At the r²SCAN+rVV10 level, the reaction C5H5* → C5H4* + H* (ligand's decomposition on a metal; following CpH → C5H5* + H) on bare Al(111) (1.10 nm² cell) shows a ZPE correction to E<sub>a</sub> of -0.24 eV and a zero-point correction to ΔE<sub>rxn</sub> of -0.17 eV.
According to r²SCAN+rVV10, the reaction BCl3 → BCl2* + Cl* (dissociative adsorption) on bare α-Al2O3(0001) (1.37 nm² cell) has a ZPE(TS) − ZPE(adsorbed state) of -0.01 eV, a zero-point energy correction to the transition-state energy relative to the separated reactants of 0.00 eV and a ZPE contribution to the adsorption energy of the precursor state before reaction of 0.02 eV.
According to r²SCAN+rVV10, the etch step *In + *AsH2 + HF(g) → *In-F + AsH3(g) (HF turning AsH2 into AsH3, with its F going to In; once the site has reacted with 2 HF) on bare In0.5Ga0.5As(110) (1.46 nm² cell) (remark: the alloy is an ordered stand-in; the saddle covers only a later part of the step) has a zero-point vibrational energy (ZPVE) correction to the barrier height from the adsorbed state of -0.09 eV and a ZPE correction to the transition-state energy relative to the separated reactants of -0.05 eV.
At the r²SCAN+rVV10 level, the ligand transfer F* + TiBr4 → Br* + TiFBr3, which hands Br to a top Zn atom (originally bonded to 4 F and 1 O) on fluorinated wurtzite ZnO (10-10) surface with an F coverage of 11.9 nm⁻² (cell area 1.34 nm²) (remark: a ligand has nearly transferred in the adsorbed state; the surface is metastable, as it has a lower form) shows a ΔE<sub>ZPE</sub> for the barrier measured from the adsorbed state of -0.04 eV and a zero-point energy contribution to the adsorption energy prior to reaction of 0.05 eV.
At the r²SCAN+rVV10 level, the ligand transfer F* + AlCl(CH3)2 → CH3* + AlFCl(CH3), which hands CH3 to a top Sn atom (originally bonded to 6 F) on SnF<sub>4</sub> (001) (cell area 1.65 nm²) shows a ΔE<sub>ZPE</sub> for the barrier measured from the adsorbed state of 0.02 eV, a zero-point energy correction to the transition-state energy, relative to the separated reactants of 0.06 eV, a zero-point energy contribution to the adsorption energy prior to reaction of 0.04 eV and a zero-point contribution to the reaction energy with reactants and products both at infinite separation of 0.04 eV.
According to r²SCAN+rVV10, the etch step (*Ge)Si(OH)3 + HF(g) + H2O(g) → *GeH + H2O(g) + SiF(OH)3(g) (HF breaking the last Si-Ge back bond, with H2O as the proton's relay) on Ge(111) with a single hydrogen atom chemisorbed on each first-layer germanium atom (in-plane cell area of 1.25 nm²) has a zero-point vibrational energy (ZPVE) correction to the barrier height from the adsorbed state of 0.01 eV, a ZPE correction to the transition-state energy relative to the separated reactants of 0.21 eV, a ΔZPE for co-adsorption of both molecules prior to reaction of 0.19 eV and a ZPE contribution to the overall reaction energy (reactants and products both separated) of -0.01 eV.
According to r²SCAN+rVV10, the reaction N-H* + P(NMe2)3 → N-P(NMe2)2* + HNMe2 (first ligand exchange) on β-Si<sub>3</sub>N<sub>4</sub>(0001) terminated with 6.0 NH<sub>2</sub> and 6.0 NH groups per nm² (simulation cell of area 1.50 nm²) has a ZPE contribution to E<sub>a</sub> (from the adsorbed state) of -0.01 eV, a zero-point energy correction to the transition-state energy relative to the separated reactants of -0.01 eV, a zero-point vibrational energy (ZPVE) correction to the adsorption energy prior to reaction of 0.01 eV and a zero-point contribution to the reaction energy, with reactants and products each at infinite separation of -0.01 eV.
At the r²SCAN+rVV10 level, the reaction O-H* + O-Al(acac)2* → (O)2Al(acac)* + Hacac (later ligand exchange; following O-H* + Al(acac)3 → O-Al(acac)2* + Hacac; the grafted Al is bonded to one O of the surface) on OH-covered a-SiO<sub>2</sub> with 4.1 OH sites per nm² (simulation cell of area 1.45 nm²) (remark: one patch of a glass that a learned potential made) shows a zero-point vibrational energy correction to the activation barrier of -0.07 eV.
At the r²SCAN+rVV10 level, the reaction Ge2H5* + H* → GeH2* + GeH4(g) (elimination from an adsorbed fragment; the group's GeH3 leaves with the other site's H, and its Ge atom bonds to that site) at two bonded surface atoms (Si-Ge2H5 and Si-H) on Si(110) slab with the remaining surface sites capped by H atoms (simulation cell of area 1.25 nm²) (remark: the saddle covers only part of the step) shows a zero-point vibrational energy correction to the activation barrier of -0.09 eV.
At the r²SCAN+rVV10 level, the etch step (*NH)2(*O)Si(OH) + HF(g) → (*NH)2(*O)SiF + H2O(g) (HF replacing OH) on NH<sub>2</sub>/OH/NH-terminated a-Si<sub>2</sub>N<sub>2</sub>O (1.7, 3.4 and 3.4 groups/nm², respectively) (reacting Si: initial d(Si-O) = 1.62, 1.66 Å, d(Si-N) = 1.70, 1.73 Å, 1.62 Å bond broken, 1.18 nm² supercell) (remark: one patch of a glass that a learned potential made; one site of one small amorphous model; the surface is metastable, as it has a lower form) shows a zero-point vibrational energy (ZPVE) correction to the barrier height from the adsorbed state of 0.00 eV and a zero-point contribution to the adsorption energy of the reactant of 0.05 eV.
According to r²SCAN+rVV10, the reaction O-H* + O-Ti(OtBu)3* → (O)2Ti(OtBu)2* + tBuOH (later ligand exchange; following O-H* + Ti(OtBu)4 → O-Ti(OtBu)3* + tBuOH; the grafted Ti is bonded to one O and one OH of the surface) on anatase TiO<sub>2</sub>(001) with a terminal hydroxyl coverage of 4.7 OH/nm² (surface supercell of 1.28 nm²) has a ZPE correction to E<sub>a</sub> of -0.09 eV and a ZPE correction to the reaction energy, with separated products as the final state of 0.01 eV.
According to r²SCAN+rVV10, the reaction SiCl3* → SiCl2* + Cl* (further dissociation; following Si2Cl6 → SiCl3* + SiCl3*; the grafted Si is bonded to one O of the surface; SiCl3 = trichlorosilyl) on bare monoclinic HfO2(-111) (1.31 nm² cell) has a ZPE correction to E<sub>a</sub> of -0.01 eV and a zero-point correction to ΔE<sub>rxn</sub> of 0.03 eV.
According to r²SCAN+rVV10, the etch step *InF3 + *O + HF(g) + HF(g) → *InF3-F + *O-H + HF(g) (HF splitting its H-F bond over InF3 and O, with a second HF as the proton's relay) on bixbyite In<sub>2</sub>O<sub>3</sub>(111) fluorinated to 10.1 F nm⁻² (at a site with one In that starts bonded to O at 2.09, O at 2.17, O at 2.29, F at 2.11, F at 2.16 and F at 2.24 Å, 1.78 nm² cell) (remark: the saddle covers only a later part of the step; the surface has many forms, and lower ones may exist) has a zero-point vibrational energy (ZPVE) correction to the barrier height from the adsorbed state of 0.02 eV and a ZPE correction to the transition-state energy relative to the separated reactants of 0.14 eV.
At the r²SCAN+rVV10 level, the etch step (*Ge)GeH3 → *GeH + GeH2(g) (GeH2 leaving; once the site has reacted with 2 H2) on (100) surface of Si<sub>0.5</sub>Ge<sub>0.5</sub> in the 2×1 reconstruction with one H at each end of every dimer (in-plane cell area of 1.22 nm²) (remark: one random arrangement of the alloy; the saddle covers only part of the step) shows a zero-point contribution to the activation barrier of -0.08 eV.